We ran r²SCAN on r²SCAN+rVV10 geometries on a C atom (in a molecule with no bond to the surface; bonded to 2 H, N and C; one of 4 alike) of intact adsorbed SiH2(NEt2)2 on amorphous SiO2 with 4.1 Si-CH3 per nm² (coverage 0.69 per nm²) (remark: one small patch, and a learned potential made the glass) and found that its ground-state q_Bader(C) is 0.43 e, its Bader charge on C in the core-hole state, including the charge of the hole is -0.71 e, its adsorbate's uptake of Bader electrons in response to core ionisation (overstates the charge transfer) is 0.05 and its range of initial-state C 1s core-level shifts among like atoms (max − min) is 0.24 eV.